[r²SCAN] Ca1 O5 Ru1 Si1 (C2/c, monoclinic): ρ = 4.47 g/cm^3, energy relative to competing phases = 34 meV/atom, cohesive energy E_c = 5.87 eV per atom
[r²SCAN+rVV10] P4 S3 (R3m, rhombohedral): ρ = 2.17 g/cm^3, energy relative to competing phases = 5 meV/atom, cohesive energy E_c = 3.50 eV per atom; vs lab value: P4 S3 (Pnma): density = 2.03 g/cm³ (290 K, flotation)
[r²SCAN] NaV4S8 (Cm): ρ = 2.96 g/cm^3, energy relative to competing phases = 10 meV/atom, cohesive energy E_c = 4.47 eV per atom, Fermi-level density of states = 0.20 per eV per atom
[r²SCAN+rVV10] Sb2 Sn2 Te5 (P-3m1, trigonal): ρ = 6.39 g/cm^3, energy relative to competing phases = 2 meV/atom, cohesive energy E_c = 2.98 eV per atom
[r²SCAN] Nd1 Sb1 Ti5 (I4mm, tetragonal): ρ = 5.81 g/cm^3, energy relative to competing phases = 273 meV/atom, Fermi-level density of states = 0.83 per eV per atom
[r²SCAN] BaRh2Ge2As4 (P21): ρ = 6.66 g/cm^3, energy relative to competing phases = 83 meV/atom, cohesive energy E_c = 4.15 eV per atom, Fermi-level density of states = 0.39 per eV per atom
[r²SCAN+rVV10] Bi1 Cu2 Pd1 (P3, trigonal): ρ = 10.79 g/cm^3, energy relative to competing phases = 157 meV/atom, cohesive energy E_c = 3.81 eV per atom, Fermi-level density of states = 0.35 per eV per atom
[r²SCAN] As1 Mn2 Sb1 (P-6m2, hexagonal): ρ = 6.49 g/cm^3, energy relative to competing phases = 38 meV/atom, cohesive energy E_c = 3.27 eV per atom, Fermi-level density of states = 0.42 per eV per atom
[r²SCAN] Cr2 Ho1 Si2 (I4/mmm, tetragonal): ρ = 6.46 g/cm^3, Fermi-level density of states = 0.422 per eV per atom
[r²SCAN+rVV10] CuAl2SbO6 (P1): ρ = 5.51 g/cm^3, energy relative to competing phases = 90 meV/atom, cohesive energy E_c = 5.42 eV per atom
[r²SCAN+U+rVV10] Co1 Nb1 O6 Sn1 (Pnc2, orthorhombic), NM calculation: ρ = 6.37 g/cm^3
[r²SCAN] Cu1 Sr1 Ti1 (I4/mmm, tetragonal): ρ = 4.01 g/cm^3, energy relative to competing phases = 44 meV/atom, cohesive energy E_c = 3.51 eV per atom, Fermi-level density of states = 0.56 per eV per atom
[r²SCAN] In3 O6 Y1 (P1, triclinic): ρ = 6.48 g/cm^3, energy relative to competing phases = 19 meV/atom, cohesive energy E_c = 5.17 eV per atom
[r²SCAN] cubic diamond (C): ρ = 3.54 g/cm^3, cohesive energy E_c = 7.50 eV per atom; vs lab value: density = 3.51 g/cm³ (diamond, 298 K, type I), cohesive energy = 170 kcal/mol, or 7.37 eV per atom (diamond, approximate)
[r²SCAN+rVV10] P4 W1 (Pmc21, orthorhombic), NM calculation: ρ = 5.87 g/cm^3, cohesive energy E_c = 4.67 eV per atom, Fermi-level density of states = 0.066 per eV per atom
[r²SCAN] In1 O3 Ru1 (R3c, rhombohedral): ρ = 7.57 g/cm^3, energy relative to competing phases = 167 meV/atom, cohesive energy E_c = 4.74 eV per atom, Fermi-level density of states = 0.19 per eV per atom
[r²SCAN] B3 Zr5 (R-3m, rhombohedral): ρ = 5.70 g/cm^3, energy relative to competing phases = 207 meV/atom, cohesive energy E_c = 6.27 eV per atom, Fermi-level density of states = 0.75 per eV per atom
[r²SCAN+rVV10] YMg3AsP2 (P-3m1): ρ = 3.14 g/cm^3, energy relative to competing phases = 48 meV/atom, cohesive energy E_c = 3.91 eV per atom
[r²SCAN+rVV10] CuIn3Te5 (P3m1): ρ = 5.97 g/cm^3, energy relative to competing phases = 33 meV/atom, cohesive energy E_c = 3.09 eV per atom, Fermi-level density of states = 0.16 per eV per atom; vs lab value: CuIn3Te5 (sphalerite, F-43m): density = 5.94 g/cm³ (directly measured, not X-ray)
[r²SCAN] H3 Mo2 Re2 (Pbam, orthorhombic): ρ = 14.32 g/cm^3, cohesive energy E_c = 4.70 eV per atom, Fermi-level density of states = 0.323 per eV per atom
[r²SCAN] Cs3 Ge1 Rb1 Si3 (P-43n, cubic): ρ = 3.43 g/cm^3, energy relative to competing phases = 6 meV/atom, cohesive energy E_c = 2.77 eV per atom
[r²SCAN] Ba1 Cs1 F22 H6 N1 Si2 (P1, triclinic): ρ = 2.78 g/cm^3, energy relative to competing phases = 16 meV/atom, cohesive energy E_c = 3.85 eV per atom
[r²SCAN+rVV10] Ir2 O5 (C2/c, monoclinic): ρ = 10.53 g/cm^3, cohesive energy E_c = 5.00 eV per atom, Fermi-level density of states = 0.391 per eV per atom
[r²SCAN] MoMnFe (P4122): ρ = 8.68 g/cm^3, energy relative to competing phases = 164 meV/atom, cohesive energy E_c = 4.34 eV per atom, Fermi-level density of states = 0.87 per eV per atom
[GGA-PBEsol] antiperovskite MgCo3C: ρ = 6.83 g/cm^3, energy relative to competing phases = -106 meV/atom, Fermi-level density of states = 0.54 per eV per atom
[r²SCAN] Mo2CoNiPt3 (P21/m): ρ = 15.21 g/cm^3, energy relative to competing phases = 42 meV/atom, cohesive energy E_c = 5.61 eV per atom, Fermi-level density of states = 0.60 per eV per atom
[r²SCAN] La4RhH8 (Pm-3m): ρ = 5.65 g/cm^3, energy relative to competing phases = 144 meV/atom, cohesive energy E_c = 3.65 eV per atom, Fermi-level density of states = 0.27 per eV per atom
[r²SCAN] calcite-type AlBO3: ρ = 3.60 g/cm^3, energy relative to competing phases = 2 meV/atom, cohesive energy E_c = 6.62 eV per atom
[r²SCAN+U] Ni3 O5 Ti1 (P3, trigonal): ρ = 5.78 g/cm^3, energy relative to competing phases = 57 meV/atom
[r²SCAN] Ba2Al2Se5 (Aea2): ρ = 4.30 g/cm^3, energy relative to competing phases = 65 meV/atom, cohesive energy E_c = 4.31 eV per atom
[r²SCAN+rVV10] MgMoF8 (P4/mcc): ρ = 3.98 g/cm^3, energy relative to competing phases = 183 meV/atom, cohesive energy E_c = 4.36 eV per atom
[r²SCAN] Au1 Mo1 N1 (C2/m, monoclinic): ρ = 12.99 g/cm^3, energy relative to competing phases = 65 meV/atom, cohesive energy E_c = 4.91 eV per atom, Fermi-level density of states = 0.41 per eV per atom